First-principles data

bare NiAl(110) slab, butanethiol adsorbed, 0.92 nm² surface unit cell
functional: transition-state theory on optB88-vdW//r2SCAN+rVV10
remark: not checked against measurements
activation energy for molecular desorption from the Arrhenius equation at 250 °C: 0.76 eV
decadic logarithm of the molecular desorption rate constant in s⁻¹ at 150 °C: 8.6
decadic logarithm of the molecular desorption rate constant in s⁻¹ at 250 °C: 10.3
decadic logarithm of the molecular desorption rate constant in s⁻¹ at 350 °C: 11.5
decadic logarithm of the molecular desorption rate constant in s⁻¹ at 450 °C: 12.3

clean Cu(111), reaction [C4H7O2]* + Ru(tmm)(CO)3 → [C4H7O2]Ru(tmm)(CO)2* + CO (Ru(tmm)(CO)3 = tricarbonyl(trimethylenemethane)ruthenium) at a full inhibitor layer of butanoic acid (bound by nPrCOOH → C4H7O2* + ½ H2; 6.1 per nm²), less one molecule per cell,, 1.48 nm² surface unit cell
functional: r2SCAN+rVV10
remark: not checked against measurements
energy of the adsorbed products relative to the separated reactants: 1.30 eV

a-HfO2 with a surface OH coverage of 6.7 per nm², reaction O-H* + SiMe2(nOct)(NMe2) → O-SiMe2(nOct)* + HNMe2 (SiMe2(nOct)(NMe2) = (dimethylamino)dimethyl(octyl)silane), 2.39 nm² surface unit cell
functional: HSE06-D3(BJ)//r2SCAN+rVV10
remark: r2SCAN+rVV10 missed its lab check on barriers; a lower path may exist; includes a rearrangement of the surface; one patch of a glass that a learned potential made
barrier height measured from the adsorbed state: 1.72 eV

clean Ru(0001), reaction Ru(EtCp)2 → C14H17Ru* + H* (by C-H scission; Ru(EtCp)2 = bis(ethylcyclopentadienyl)ruthenium) at a full inhibitor layer of acetone (bound by acetone → C3H5O* + ½ H2; 4.4 per nm²), 1.57 nm² surface unit cell
functional: r2SCAN+rVV10
remark: not checked against measurements; the inhibitors move aside, over an unknown barrier
energy of the adsorbed products relative to the separated reactants: 0.65 eV

SiOCH, modeled as methylated amorphous SiO2 with 2.8 Si-CH3 and 1.4 OH per nm², reaction O-H* + Ir(MeCp)(chd) → O-Ir(chd)* + MeCpH (Ir(MeCp)(chd) = (1,3-cyclohexadiene)(methylcyclopentadienyl)iridium), 1.45 nm² surface unit cell
functional: HSE06-D3(BJ)//r2SCAN+rVV10
remark: not checked against measurements; one patch of a glass that a learned potential made; the slab may have a lower form
energy of the adsorbed products relative to the separated reactants: 0.09 eV
reaction energy including product desorption, relative to the separated reactants: 1.42 eV
overall reaction energy, separated reactants to separated products (annealed surface): 1.21 eV
product desorption energy: 1.33 eV

distorted cubic TaN(100), bare, reaction [C2H3O2]* + Ta(NMe2)5 → NMe2* + [C2H3O2]Ta(NMe2)4* (Ta(NMe2)5 = pentakis(dimethylamido)tantalum) at a full inhibitor layer of acetic acid (bound by AcOH → C2H3O2* + ½ H2; 5.2 per nm²), 1.54 nm² surface unit cell
functional: optB88-vdW//r2SCAN+rVV10
remark: not checked against measurements; a structure isn't fully relaxed; from a constrained structure, not a true saddle; its electronic state is in doubt; the ideal slab's distortion is peculiar to this cell
barrier height measured from the adsorbed state: 3.97 eV

clean W(110), reaction MoO2Br2 → MoO2Br* + Br* at a full inhibitor layer of aniline (bound by aniline → C6H6N* + ½ H2; 2.7 per nm²), less one molecule per cell,, supercell area 1.48 nm², p_gas = 10 Pa
functional: transition-state theory on optB88-vdW//r2SCAN+rVV10
remark: not checked against measurements; the product can fall back, so it assumes a further step that takes 1 s; with estimated vibrations
log10 of the net turnover frequency in s⁻¹ at 250 °C, neglecting competing reactions: -1.4
log10 of the net turnover frequency in s⁻¹ at 400 °C, neglecting competing reactions: -0.9
log10 of the net turnover frequency in s⁻¹ at 550 °C, neglecting competing reactions: -0.6

amorphous Ta2O5 with 4.7 OH per nm², carrying the product of O-H* + Mo(NMe2)4 → O-Mo(NMe2)3* + HNMe2 (with further changes of bonds), H2 adsorbed, 1.27 nm² surface unit cell
functional: HSE06-D3(BJ)//r2SCAN+rVV10
remark: not checked against measurements; one patch of a glass that a learned potential made; the precursor's own reaction is doubtful; the slab has a lower form
molecular adsorption energy, E(surface + molecule) − E(surface) − E(molecule): -0.17 eV

clean Mo(110), reaction [C7H5O2]* + MoO2Cl2 → Cl* + [C7H5O2]MoO2Cl* at a full inhibitor layer of benzoic acid (bound by PhCOOH → C7H5O2* + ½ H2; 2.0 per nm²), 1.54 nm² surface unit cell
functional: optB88-vdW//r2SCAN+rVV10
remark: not checked against measurements; a lower path may exist; from a constrained structure, not a true saddle; the top may be a constrained point on the way into the layer
energy of the transition state with respect to the separated reactants: -0.64 eV

clean Co(0001), reaction RuCpEt(CO)2 → C9H9O2Ru* + H* (by C-H scission; RuCpEt(CO)2 = dicarbonyl(cyclopentadienyl)(ethyl)ruthenium), supercell area 0.84 nm², p_gas = 10 Pa
functional: transition-state theory on rev-vdW-DF2//r2SCAN+rVV10
remark: this method missed its lab check on sticking probabilities; with estimated vibrations
Arrhenius activation energy at 250 °C, relative to the adsorbed state: 0.14 eV
common logarithm of the forward reaction rate coefficient (per second, from the adsorbed state) at 250 °C: 12.1
log10 of the rate constant of the reverse reaction in s⁻¹ at 250 °C: 10.7
log10 of the probability of reaction per gas-surface collision at 250 °C: 0.0

bare TiC(100) slab, reaction [C4H9S]* + Hf(NMe2)4 → NMe2* + [C4H9S]Hf(NMe2)3 (Hf(NMe2)4 = tetrakis(dimethylamido)hafnium) at a full inhibitor layer of butanethiol (bound by BuSH → C4H9S* + H*; 2.5 per nm²), less one molecule per cell,, 1.21 nm² surface unit cell
functional: r2SCAN+rVV10
remark: not checked against measurements; from a constrained structure, not a true saddle
energy of the transition state with respect to the separated reactants: -0.58 eV

bare NiSi(010) surface, indexed in Pnma with b as the shortest axis, reaction C5H14NSi* → CH2* + C4H12NSi* at a full inhibitor layer of (dimethylamino)trimethylsilane (bound by SiMe3(NMe2) → SiC5H14N* + ½ H2; 0.9 per nm²), 1.13 nm² surface unit cell
functional: transition-state theory on optB88-vdW//r2SCAN+rVV10
remark: r2SCAN+rVV10 missed its lab check on layers' densities and losses; the slab has a lower form; with estimated vibrations
activation energy of the forward reaction from the local Arrhenius slope at 250 °C: 1.83 eV
log10 of the forward reaction rate constant in s⁻¹, T = 250 °C: -4.3
log10 of the forward turnover frequency in s⁻¹ at 250 °C, neglecting the reverse reaction: -4.3